formula  symmetry  functional  result
grattarolaite (Fe3O3(PO4))  R3m  r²SCAN+U and HSE06  C11 205 GPa; C12 110 GPa; C13 131 GPa; C33 266 GPa; C44 63.8 GPa; C14 -10.4 GPa
BiWSbO6  C2  r²SCAN  C44 22.1 GPa; C55 53.0 GPa; C66 48.3 GPa; C15 0.3 GPa; C25 -3.9 GPa; C35 -4.5 GPa
Cd2ZnSe2S  Cmc21  r²SCAN+rVV10 and r²SCAN  C44 16.6 GPa; C55 16.2 GPa; C66 17.8 GPa
Ag3NSeO3  R3c  r²SCAN  C11 80.2 GPa; C12 52.0 GPa; C13 42.2 GPa; C33 64.6 GPa; C44 10.4 GPa; C14 7.6 GPa